DFT results

r2SCAN gives wurtzite Si$_{0.5}$Ge$_{0.5}$ a Voigt–Reuss–Hill shear modulus of 63.90 GPa, an E$_{VRH}$ of 153.2 GPa, an E − E(Imm2) of 20.13 meV/atom, a VRH Poisson's ratio of 0.199 and an empirically predicted hardness H$_V$ of 9.649 GPa. SevenNet-0 (machine-learned potential) predicts that MnFePdNi (space group P4mm) has a Voigt–Reuss–Hill shear modulus of 47.84 GPa, an E$_{VRH}$ of 122.3 GPa, an elastic modulus C$_{11}$ of 169.9 GPa, an elastic modulus C$_{12}$ of 38.68 GPa, an elastic modulus C$_{13}$ of 74.55 GPa and an elastic modulus C$_{33}$ of 115.6 GPa. HSE06@PBE gives bridgmanite (magnesium metasilicate) (space group Pnma) a calculated bandgap of 7.82 eV. As measured, MgSiO3 (enstatite, Pbca) has a band gap of 8.8 eV (300 K, normal-incidence specular reflectance). HSE06@PBE gives cubic NaTaO3 (space group Pm-3m) (at 8 GPa) a calculated smallest direct gap of 4.959 eV. Experimentally, NaTaO3 (perovskite, Pnma) at ambient pressure has a band gap of 4.0 eV (powder, solid-state synthesis at 850 °C). rSCAN gives Mg$_2$CdZn$_3$O$_6$ (space group P3m1) a reciprocal of the direction-averaged inverse hole effective mass of 1.208 m0. PBEsol predicts that GdBi (space group Fm-3m) (-0.8% biaxial strain in the (111) plane) has a cell volume per atom of 30.9 A^3/atom. PBEsol gives Mo$_4$GaSe$_4$S$_4$ (space group Cm) (-0.75% uniaxial strain along [001]) a longest center-to-vertex distance in the Mo coordination polyhedron of 2.915 angstrom and a mean ε$_{trans}$ of 0.220 %. PBE+D3(BJ) gives trigonal tellurium (+1.5% biaxial strain in the (11-20) plane) an out-of-plane strain normal to (11$\bar{2}$0) of -1.159 %.